Simulation summary

Calculations on a (11-20)-oriented surface of Al3NPAs in P3m1, trigonal (7.3 Å thick film) with HSEsol yield an ionisation energy of 5.77 eV. Calculations on a (001)-oriented surface of CoB in Pnma, orthorhombic (5.8 Å thick film) with LDA yield an electronic density of states near the Fermi level (within about 0.2 eV) of 0.823 states/eV per atom. With LDA, we obtain for a (001)-oriented surface of monteponite (CdO) (7.0 Å thick film) an electronic density of states near the Fermi level (within about 0.2 eV) of 0.066 states/eV per atom. With GGA-PBE, we obtain for a (100)-oriented surface of beta-NiAs2 (11.7 Å thick film) a γ_surf of 1.18 J m-2. Calculations on a neutral germanium-site vacancy (site 3 of 7) in Ge7C in P3m1, trigonal (supercell size: 32 atoms) with GFN1-xTB (tight binding) yield an electronic density of states near the Fermi level (within about 0.4 eV) of 0.275 states/eV per atom. Measurements on Ag (Fm-3m) find a mean surface energy of 1.14 J/m² (crystal-vapor). With rev-vdW-DF2, we obtain for the (0001) surface of Ag in R-3m (21.8 Å film) a γ_surf of 1.04 J m-2. With GGA-PBEsol, we obtain for Co4Zr6GeSi5 in Cm, monoclinic an a-axis length of 9.901 angstrom, a b lattice parameter of 3.829 angstrom and a unit cell dimension c of 12.93 angstrom. With GGA-PBEsol, we obtain for the (11-20) surface of In4NP3 in R3m (6.1 Å film) (remark: doubtful: it includes the strain energy of another functional's geometry) a γ_surf of 0.69 J m-2.